| formula | system | functional | remark | shift of the top interface's electron barrier from the stoichiometric interface's [eV] |
|---|---|---|---|---|
| orthorhombic (Pca2_1) Hf0.5Zr0.5O2(001) ferroelectric capacitor with Ti-terminated TiN(111) electrodes at zero bias | 8 cation planes thick, ordered alloy, rock-salt TiN strained to fit the film, abrupt single-domain model, polarization counted from cubic fluorite, with Zr in place of all the outermost cations at its top interface, polarized away from the top interface | RPBE on r²SCAN+rVV10 geometries | not checked against measurements; the film became distorted at an interface; the reference film became distorted at an interface | 0.06 |